DFT results

Formula & Space group & Functional & Result \\
\hline
NiRh2Zn3 & P4/mmm & optB88-vdW & D(E) averaged from about 0.2 eV below to about 0.2 eV above E$_{F}$ 0.493 states/eV per atom \\
In$_{2}$Al$_{2}$ZnCdO$_{8}$ & Cm, no. 8 & r²SCAN & average electron effective mass 0.27 m₀ \\
Zn2HgPI3 & Pm & r²SCAN & direction-averaged hole mass m$_{h}$ (harmonic mean) 0.526 m₀ \\
cubic Pb2ScNbO6 & Fm-3m & GGA-PBEsol & min. optical phonon freq. at Γ (imag. as negative) -157.1 cm-1; mean high-frequency relative permittivity 7.220; n$_{∞}$ (orientational average) 2.687; optical birefringence (extraordinary minus ordinary) 0.000 \\